{"formula": "Si(111), with one H on each top Si atom", "case": "etch step F2(g) → F (on a further H) + F (on a further Si), with the surface's Si-H parted, which frees HF (the first reaction of F2 near the Si-Si back bond of (*Si)SiF3), 1.15 nm² cell", "xc": "HSE06-D3(BJ)//r2SCAN+rVV10", "remark": "not checked against measurements", "reaction energy (from the separated reactants to the product) [eV]": -6.88}
{"formula": "amorphous SiO2 with 4.1 OH/nm²", "case": "reaction O-H* + HfCp2Me2 → O-Hf(C5H5)2Me* + CH4 (HfCp2Me2 = bis(cyclopentadienyl)dimethylhafnium) at a full inhibitor layer of trimethoxy(propyl)silane (bound by Si(nPr)(OMe)3 + H* → SiC5H13O2* + CH4O; 2.8 per nm²), surface cell area 1.45 nm²", "xc": "HSE06-D3(BJ)//r2SCAN+rVV10", "remark": "not checked against measurements; from a constrained structure, not a true saddle; one patch of a glass that a learned potential made; the slab has a lower form", "transition-state energy (relative to the separated reactants) [eV]": 4.35, "activation barrier (from the adsorbed state) [eV]": 4.99, "shift of the transition-state energy by the inhibitor (inhibited less uninhibited surface, each at its best site) [eV]": 5.19}
{"formula": "x = 1.75 composition of a-SiOₓ modeled by Si40O70", "case": "reaction Si-O + NH3 → Si-NH2 + H-O of one molecule with one Si-O bond, scissile bond of 1.63 Å chosen to give a low-energy product, attacked Si center 4-fold coordinated by O, departing O 2-fold by Si with a bond angle of 139°", "xc": "r2SCAN+rVV10", "remark": "barely checked against measurements; the glass is a bond-switching model; probably about 0.2 eV too low, to judge by coupled cluster on molecules", "transition-state energy (relative to the free gas and the empty glass) [eV]": 0.55, "activation barrier (from the molecule's lowest state beside the bond) [eV]": 0.97}
{"formula": "amorphous InGaZnO4", "case": "Ga atom (bonded to 4 O; 3.88 Å from the defect) at interstitial H (charge -1; as H on metal; nearest metals Zn at 1.7 Å, Zn at 1.7 Å, Ga at 2.8 Å, Zn at 3.4 Å and Ga at 3.5 Å)", "xc": "HSE06 on r2SCAN geometries", "remark": "such values missed their lab check; a learned potential made the glass; usually not the lowest form at this charge; includes a lasting rearrangement of the glass", "quadrupole coupling C_Q of ⁷¹Ga [MHz]": -11.7}
{"formula": "reaction Ir(acac)* + H* → Ir* + Hacac* on Si-terminated IrSi(011) (axes b < a < c)", "case": "Hacac: acetylacetone (enol), acac: acetylacetonate", "xc": "RPBE//rev-vdW-DF2", "remark": "this method puts whole depositions too far uphill", "reaction energy (each species adsorbed separately) [eV]": 0.64}
{"formula": "4H-SiC", "sg": "P63mc", "case": "O on C's site, on the quasi-cubic site of C, net spin 1 μB at charge +1 and 0 μB at charge 0, in a metastable form at charge +1", "xc": "DFT-HSE06", "mass-weighted displacement ΔQ between the charge states (+1/0) [amu^½ Å]": 4.06, "largest displacement of an atom between the charge states (+1/0) [Å]": 0.57}
{"formula": "superlattice extrinsic stacking fault on (1 1 1) with displacement vector 1/3[-1 -1 2] on each of two planes in L12 Al3Sc", "xc": "PBEsol + Landauer transport", "remark": "the same calculation in r2SCAN missed its lab check on pure metals' clean boundaries", "specific resistance [fΩ m²]": 0.887, "mean electron reflection probability [%]": 32.6, "Landauer conductance per area [×10¹⁵ S/m²]": 0.3676}
{"formula": "breakup of an adsorbed Br2 molecule into 2 surface-bound bromine atoms on the Si-terminated (112) face of MoSi2 in its tetragonal structure", "xc": "rev-vdW-DF2", "remark": "this method missed its lab check; the path may rise further; only an estimate, as no saddle converged", "activation barrier from the adsorbed reactant [eV]": 0.02, "energy of the transition state relative to the gas-phase reactant [eV]": -1.42}
{"formula": "amorphous oxide with a metal composition of In:Ga:Zn = 10:1:1", "case": "O atom (bonded to 3 In and 1 Ga; 3.52 Å from the defect) at interstitial H (charge -1; as a hydroxyl; nearest metals Zn at 2.3 Å, Ga at 2.4 Å, In at 2.6 Å, In at 2.6 Å and In at 2.9 Å)", "xc": "DFT-r2SCAN", "remark": "such values missed their lab check; a learned potential made the glass; it may ionize in a larger cell; metals trap two of the electrons, and in HSE06 such forms are almost never as stable as charge +1; includes a lasting rearrangement of the glass", "quadrupole coupling C_Q of ¹⁷O [MHz]": -2.95, "field-gradient asymmetry η": 0.88}
{"formula": "Al(CH3)3 on CH3/Mo(110) at a precoverage of 3.6 CH3/nm²", "case": "supercell area of 1.12 nm²", "xc": "optB88-vdW//rev-vdW-DF2", "remark": "the same calculation in rev-vdW-DF2 missed its lab check on clean surfaces; an adsorbed state may be short-lived", "change in adsorption energy from the clean surface (positive if weaker) [eV]": 0.33}
{"formula": "OH/H-terminated Ge(100)-(2×1) (one of each per dimer, all OH on one side of the row)", "case": "etch step (*Ge)2(*GeH)Ge(OH) + HCl(g) → (*Ge)2(*GeH)GeCl + H2O(g) (HCl replacing OH), at the Ge that starts bonded to O at 1.80, Ge at 2.44, Ge at 2.45 and Ge at 2.52 Å, whose 1.80 Å bond breaks, 1.28 nm² cell", "xc": "transition-state theory on HSE06-D3(BJ)//r2SCAN+rVV10", "remark": "r2SCAN+rVV10 missed its lab check on barriers; a higher saddle may lie on the way; the saddle covers only a later part of the step", "log10 of the rate of crossing the barrier in s⁻¹ (from the gas at 1 Torr, per free site, 600 °C)": 4.7, "log10 of the rate constant of crossing the barrier in s⁻¹ (from the start of the path, 25 °C)": 10.7, "log10 of the rate constant of crossing the barrier in s⁻¹ (from the start of the path, 250 °C)": 11.6, "log10 of the rate constant of crossing the barrier in s⁻¹ (from the start of the path, 600 °C)": 12.2}
{"formula": "clean GaN(10-10) slab", "case": "surface N atom (bonded to 3 Ga, and to C of the adsorbate; level with the adsorbate-free surface's top heavy atom) beside intact adsorbed acetic acid, adsorbate coverage of 1.01 per nm²", "xc": "HSE06 ΔSCF on r2SCAN+rVV10 geometries", "remark": "its lab check passed, but had no case like this; at best metastable, as a reacted form is lower", "core-level N 1s binding energy (from the vacuum level of the adsorbate-free surface, calibrated to one measured line) [eV]": 401.95, "core-level N 1s binding-energy shift (relative to the substrate's own line) [eV]": 0.16}
{"formula": "elementary step CH2N* → HCN* + H* at the Al/Ni-terminated (110) surface of NiAl", "xc": "harmonic transition-state theory on r2SCAN+rVV10//rev-vdW-DF2", "remark": "the same calculation in rev-vdW-DF2 missed its lab check on barriers", "log10 of the forward rate constant in s⁻¹ (200 °C)": 1.6, "log10 of the forward rate constant in s⁻¹ (300 °C)": 3.7, "log10 of the forward rate constant in s⁻¹ (400 °C)": 5.1, "log10 of the backward rate constant in s⁻¹ (300 °C, per site at unit coverages)": 4.5}
{"formula": "gaseous TiCl2(NH3)", "case": "name: amminedichlorotitanium", "xc": "ωB97X-D3(BJ)", "zero-point energy [eV]": 1.102, "lowest harmonic wavenumber [cm-1]": 52, "highest harmonic wavenumber [cm-1]": 3604}
{"formula": "H loss from cyclo[C(CH2CH3)CH2CH2CH2CH]* to the surface, giving cyclo[C(CH2CH3)CH2CH2CHCH]* + H*, on Al/Co-terminated CoAl(110)", "xc": "rev-vdW-DF2", "remark": "not checked against measurements", "reaction energy (each species adsorbed separately) [eV]": -0.46}
{"formula": "the second transition state in the aqueous cleavage of the Si-N bond of Si(OSiH3)3-NHSiH3 (a cluster model of silicon oxynitride) by OH⁻", "case": "3 further explicit waters, etchant at 1 mol/L, associative path; at this point: H transfer", "xc": "B3LYP-D4/C-PCM", "Si-N distance (bond to the leaving group) [Å]": 1.913, "magnitude of the imaginary frequency [cm-1]": 1050}
{"formula": "overall reaction Ni(CO)4 (g) → Ni (s) + 4 CO (g)", "xc": "ωB97M(2) with measured sublimation enthalpies", "remark": "the same calculation in ωB97M-V missed its lab check", "reaction enthalpy at 298 K [eV]": 4.01}
{"formula": "gas-phase formation of Mo(NH2NH)F5 and HF from MoF6 and N2H4 by protonolysis", "xc": "transition-state theory with Eckart tunneling on ωB97M-V//ωB97X-D3(BJ)", "remark": "this method missed its lab check on rates", "log10 of the reaction probability per collision (100 °C, high-pressure limit)": -9.6, "log10 of the reaction probability per collision (200 °C, high-pressure limit)": -8.6, "log10 of the reaction probability per collision (300 °C, high-pressure limit)": -7.9, "log10 of the reaction probability per collision (400 °C, high-pressure limit)": -7.4}
{"formula": "sapphire (Al2O3)", "case": "H–Cl defect pair (H_{i}–Cl_{O}), charge +2, atom: Al with 5 O at 1.81 to 2.02 Å and 1 Cl at 2.13 Å, 2.1 Å from the defect", "xc": "DFT-r2SCAN", "Bader charge of Al (ground state) [e]": 2.50, "change in the Bader charge of Al (from the perfect crystal) [e]": -0.01}
{"formula": "solute Zn(OH)(H2O)2-OSn(OH)3 in liquid H2O", "case": "reactant state, dash marks the bond to be attacked", "xc": "B3LYP-D4/C-PCM", "Zn-O distance (bond to the leaving group) [Å]": 1.940}
{"formula": "SiN(C(CH3)(NCH3))(CH3)* + I* formation from SiIN(C(CH3)(NCH3))(CH3)* on (111)-oriented, Ni/Si-terminated NiSi", "xc": "harmonic transition-state theory on optB88-vdW//rev-vdW-DF2", "remark": "the same calculation in rev-vdW-DF2 missed its lab check on barriers; the surface itself rearranges", "log10 of the forward rate constant in s⁻¹ (200 °C)": 10.0, "log10 of the forward rate constant in s⁻¹ (300 °C)": 10.4, "log10 of the forward rate constant in s⁻¹ (400 °C)": 10.7, "log10 of the backward rate constant in s⁻¹ (300 °C, per site at unit coverages)": 3.0}
{"formula": "cyclo[CH2CH2CH2CHCH] adsorbed on N-terminated ε-TaN(10-11)", "xc": "detailed balance with unit sticking on optB88-vdW//rev-vdW-DF2", "remark": "the same calculation in rev-vdW-DF2 missed its lab check on binding energies", "log10 of the desorption rate constant in s⁻¹ (200 °C)": -2.9, "log10 of the desorption rate constant in s⁻¹ (300 °C)": 0.8, "log10 of the desorption rate constant in s⁻¹ (400 °C)": 3.3}
{"formula": "gaseous MoO(NH2)2", "case": "name: diamidooxomolybdenum", "xc": "ωB97M-V//ωB97X-D3(BJ)", "remark": "a ground state's spin is unsure", "electronic energy of the triplet relative to the singlet [eV]": 0.07}
{"formula": "gas-phase formation of AlH(CH3)Cl and CH4 from AlH(CH3)2 and HCl by protonolysis", "xc": "transition-state theory with Eckart tunneling on PBE0-D3(BJ)//ωB97X-D3(BJ)", "remark": "the same calculation in ωB97M-V missed its lab check on rates", "log10 of the rate constant in cm³ molecule⁻¹ s⁻¹ (100 °C, high-pressure limit)": -11.6, "log10 of the rate constant in cm³ molecule⁻¹ s⁻¹ (200 °C, high-pressure limit)": -11.8, "log10 of the rate constant in cm³ molecule⁻¹ s⁻¹ (300 °C, high-pressure limit)": -12.0, "log10 of the rate constant in cm³ molecule⁻¹ s⁻¹ (400 °C, high-pressure limit)": -12.0}
{"formula": "the reaction Ir(acac)(CO)* → Ir(acac)* + CO* on Ir(111)", "case": "acac: acetylacetonate", "xc": "optB88-vdW//rev-vdW-DF2", "remark": "the same calculation in rev-vdW-DF2 missed its lab check", "activation barrier from the adsorbed reactant [eV]": 0.34}
{"formula": "gaseous MoF(OH)", "case": "name: fluoro(hydroxo)molybdenum", "xc": "PBE0-D3(BJ)//ωB97X-D3(BJ)", "remark": "not checked against measurements", "vertical ionization energy [eV]": 8.36, "adiabatic ionization energy [eV]": 7.90, "vertical electron affinity [eV]": 0.64}
{"formula": "the aqueous equilibrium [Ce(H2O)9]⁴⁺ ⇌ [Ce(OH)(H2O)7]³⁺ + H2O + H⁺", "xc": "ωB97M-V/C-PCM//B3LYP-D4 with no outer waters and a literature proton hydration energy", "remark": "the same calculation in ωB97M-V/SMD missed its lab check", "pKa at 25 °C": -21.1}
{"formula": "Cd1 Se1", "sg": "F-43m, cubic", "case": "γ-line for a rigid shift of 1/2[1-10] on the (110) plane", "xc": "HSE06 on r2SCAN geometries", "remark": "not checked against measurements", "unstable stacking fault energy (relaxed only along the normal) [mJ/m²]": 654}
{"formula": "binding of the C2H4NO2⁻ anion to [Cd(H2O)7]²⁺ yielding [Cd(C2H4NO2)(H2O)4]⁺ + 3 H2O in water", "case": "ligand, in any protonation state: glycinate", "xc": "ωB97M-V/SMD//B3LYP-D4 with 12 explicit outer waters plus a DLPNO-CCSD(T) correction found without them", "remark": "the same calculation in ωB97M-V/SMD missed its lab check; the method's mean absolute error on like measurements is 2.3 log units", "log10 of the binding constant at 25 °C": 8.1}
{"formula": "one hydrogen atom introduced into the amorphous Ti60Ni40 structure", "case": "average over structural realizations, tunnelling omitted", "xc": "RPBE + harmonic transition-state theory on rescaled r2SCAN geometries and vibrations", "remark": "the same calculation in r2SCAN missed its lab check on diffusion barriers; for H in metallic glasses such barriers are mostly above the measured ones; a learned potential made the glass; may be off by several orders of magnitude", "log10 of the diffusivity in m²/s (25 °C)": -16.2, "log10 of the diffusivity in m²/s (100 °C)": -14.3, "log10 of the diffusivity in m²/s (400 °C)": -10.7}
{"formula": "isolated Ga adatom on free-standing graphene containing a Stone-Wales defect", "case": "adsorbed state, relaxed", "xc": "r2SCAN+rVV10", "remark": "this method missed its lab check", "distance from the sheet's mid-plane [Å]": 2.27}
{"formula": "Al3 N4 Y1", "sg": "Cm, monoclinic", "case": "Si substitutional on Y (Si_{Y}), ordered alloy", "xc": "DFT-HSE06", "distance from the Si atom to its nearest neighbour, N (charge +1) [Å]": 1.75, "displacement of the Si atom from the lattice site (charge +1) [Å]": 0.04}